tetragonal Ag2CaP4O12 (space group P4/nbm) | r²SCAN | highest phonon frequency ω_max: 1337 cm⁻¹ | highest Γ-point LO phonon wavenumber: 1334 cm⁻¹ | phonon band center: 477 cm⁻¹ | Debye temperature from the first moment of the phonon density of states: 916 K | maximum phonon gap: 94 cm⁻¹ | zero-point energy: 88.8 meV/atom
orthorhombic Fe2CaPN (space group Cmcm) | r²SCAN (remark: may be too low, without LO-TO splitting) | highest phonon frequency ω_max: 773 cm⁻¹